Compound & Space group & System & Method & Remark & Result \\
\hline
Mn3CrHf2 & R-3m, rhombohedral & - & PBEsol+DMFT & - & largest lasting moment of a d shell in the paramagnet 1.152 μB; largest instantaneous moment of a d shell 2.388 μB; mass enhancement of the quasiparticles 2.201 \\
NiCo2PtGe2 & Pmm2, orthorhombic & - & PBEsol+DMFT & - & largest lasting moment of a d shell in the paramagnet 0.643 μB; largest instantaneous moment of a d shell 1.505 μB; mass enhancement of the quasiparticles 1.732 \\
Li2SiS3 & Cmc2_1, orthorhombic & at p = 2 GPa & r²SCAN & without LO-TO splitting & top optical phonon 605 cm-1 \\
Ir2Ti & Cmmm, orthorhombic & - & GGA-PBEsol & - & lowest optical phonon at the zone centre (negative if imaginary) 92.85 cm⁻¹; electron-phonon coupling constant λ 0.346; electrons' mean free path at 300 K 7.388 nm \\